F atom elimination from SeOF3 upon gas-phase electron capture to leave the SeOF2⁻ anion by PBE0-D3(BJ)//ωB97X-D3(BJ) (remark: not checked against measurements) → thermochemical threshold energy at 0 K -1.09 eV
dissociative electron ionisation of isolated Mg(SiH3)Cl (products: MgCl, SiH3⁺, 2 e⁻) by ωB97M-V//ωB97X-D3(BJ) (remark: not checked against measurements) → thermochemical threshold energy at 0 K 10.59 eV
the gas-phase dissociative ionization e⁻ + NbFCl2 → NbCl2⁺ + F + 2 e⁻ by PBE0-D3(BJ)//ωB97X-D3(BJ) (remark: not checked against measurements) → thermochemical threshold energy at 0 K 13.77 eV
gas-phase dissociative ionization e⁻ + ZnMeEt → ZnMe + C2H5⁺ + 2 e⁻ by ωB97M-V//ωB97X-D3(BJ) (remark: not checked against measurements) → thermochemical threshold energy at 0 K 10.88 eV
Br-atom loss on electron ionization of gaseous PtBr4 (products: PtBr3⁺ + Br + 2 e⁻) by PBE0-D3(BJ)//ωB97X-D3(BJ) (remark: not checked against measurements; a ground state's spin is unsure) → thermochemical threshold energy at 0 K 11.32 eV
formation of the MoClBr⁺/Cl⁻ ion pair in electron collisions with free MoCl2Br molecules by CCSD(T)//ωB97X-D3(BJ) (remark: not checked against measurements) → thermochemical threshold energy at 0 K 8.91 eV
EI fragmentation of gaseous Au(PF3) to Au⁺ (Au(PF3) + e⁻ → Au⁺ + PF3 + 2e⁻) by CCSD(T)//ωB97X-D3(BJ) (remark: not checked against measurements) → thermochemical threshold energy at 0 K 9.91 eV
gas-phase dissociative electron attachment e⁻ + SnHEt3 → SnEt3⁻ + H by ωB97M-V//ωB97X-D3(BJ) (remark: not checked against measurements) → thermochemical threshold energy at 0 K 1.60 eV